Calculated properties

According to DFT (r2SCAN), Cu7InO4 in C2/m (-1% axial strain in the [001] direction) has a theoretical min. direct gap of 0.790 eV.